Computed values

Sc2AuZn2 (#107) was studied in r²SCAN, where its plasma frequency ωp equals 2.78 eV, its Fermi velocity vF (rms) equals 3.26 ×10⁵ m/s, its λ × ρ0 equals 22.9 ×10⁻¹⁶ Ω m², its minimum plasma frequency equals 1.51 eV, its largest principal plasma frequency equals 3.24 eV and its ρλ product along the best axis equals 17.8 ×10⁻¹⁶ Ω m².

Pd6AgGa (P4/mmm) was studied in r²SCAN, where its plasma frequency ωp equals 5.41 eV, its Fermi velocity vF (rms) equals 4.35 ×10⁵ m/s, its λ × ρ0 equals 8.96 ×10⁻¹⁶ Ω m², its minimum plasma frequency equals 5.29 eV, its largest principal plasma frequency equals 5.64 eV and its ρλ product along the best axis equals 8.15 ×10⁻¹⁶ Ω m².

La2Ni4SnAs3 (P-4m2) was studied in r²SCAN, where its plasma frequency ωp equals 3.59 eV, its Fermi velocity vF (rms) equals 3.86 ×10⁵ m/s, its λ × ρ0 equals 16.0 ×10⁻¹⁶ Ω m², its minimum plasma frequency equals 2.61 eV, its largest principal plasma frequency equals 4.00 eV and its ρλ product along the best axis equals 13.1 ×10⁻¹⁶ Ω m².

Within r²SCAN, Ba2LaPt4Sn3 (#115) is found to have a plasma frequency ωp of 3.12 eV, a Fermi velocity vF (rms) of 4.45 ×10⁵ m/s, a λ × ρ0 of 24.5 ×10⁻¹⁶ Ω m², a minimum plasma frequency of 2.06 eV, a largest principal plasma frequency of 3.53 eV and a ρλ product along the best axis of 19.0 ×10⁻¹⁶ Ω m².

Within r²SCAN, Ta3Ir4Al (#123) is found to have a plasma frequency ωp of 6.51 eV, a Fermi velocity vF (rms) of 6.56 ×10⁵ m/s, a λ × ρ0 of 8.37 ×10⁻¹⁶ Ω m², a minimum plasma frequency of 5.47 eV, a largest principal plasma frequency of 6.98 eV and a ρλ product along the best axis of 7.00 ×10⁻¹⁶ Ω m².

Ca2Pd2Zn (#15) was studied in r²SCAN, where its plasma frequency ωp equals 4.07 eV, its Fermi velocity vF (rms) equals 5.70 ×10⁵ m/s, its λ × ρ0 equals 17.9 ×10⁻¹⁶ Ω m², its minimum plasma frequency equals 3.46 eV, its largest principal plasma frequency equals 4.85 eV and its ρλ product along the best axis equals 13.7 ×10⁻¹⁶ Ω m².

ScPd2 (#62) was studied in r²SCAN, where its plasma frequency ωp equals 3.76 eV, its Fermi velocity vF (rms) equals 4.64 ×10⁵ m/s, its λ × ρ0 equals 17.2 ×10⁻¹⁶ Ω m², its minimum plasma frequency equals 3.69 eV, its largest principal plasma frequency equals 3.81 eV and its ρλ product along the best axis equals 16.7 ×10⁻¹⁶ Ω m².

Ba2ScP2 (#72) was studied in r2SCAN+rVV10, where its plasma frequency ωp equals 2.10 eV, its Fermi velocity vF (rms) equals 2.67 ×10⁵ m/s, its λ × ρ0 equals 32.1 ×10⁻¹⁶ Ω m², its minimum plasma frequency equals 1.92 eV, its largest principal plasma frequency equals 2.32 eV and its ρλ product along the best axis equals 25.9 ×10⁻¹⁶ Ω m².